First-principles data

At the r2SCAN level, Sc2SnP (Cmcm) shows a volume per atom of 21.5 Å³/atom. At the BEEF-vdW level, SnGe5Se5Te (P3m1) (0.5 GPa) shows a volume per atom of 26.4 Å³/atom. According to PET-OMAD-S (machine-learned potential), CaScAu2Ga2 (P-3m1) has a volume per atom of 19.7 Å³/atom. At the PBEsol level, Sn2CN4 (Aea2) shows a volume per atom of 19.0 Å³/atom.